* RuAl (Pm-3m), Ru on Al's site: PBEsol local magnetic moment of the Ru defect atom, positive when parallel to the cell's total moment 1.11 Bohr magnetons
* Ni₂Al₃ (P3̄m1, no. 164), Ru_Al center, Al site with multiplicity 1 and Wyckoff letter a: PBEsol (remark: it's magnetic in only some functionals) local magnetic moment of the Ru defect atom, positive when parallel to the cell's total moment 0.00 Bohr magnetons
* Ag (Fm3̄m, no. 225), Ru_Ag center: PBEsol (remark: it's magnetic in only some functionals) local magnetic moment of the Ru defect atom, positive when parallel to the cell's total moment 0.00 Bohr magnetons
* CoSi (P2₁3, no. 198), Ru_Si center: RPBE (remark: it's magnetic in only some functionals) local magnetic moment of the Ru defect atom, positive when parallel to the cell's total moment 0.00 Bohr magnetons
* Ru₂Al₃ (I4/mmm, no. 139), Ru_Al center, crystallographic Al site with multiplicity 4 and Wyckoff letter e: RPBE (remark: it's magnetic in only some functionals) local magnetic moment of the Ru defect atom, positive when parallel to the cell's total moment 0.00 Bohr magnetons